According to HSE06, a (100) slab of α-CdSO4 (9.9 Å slab) has a calculated Eg of 4.62 eV.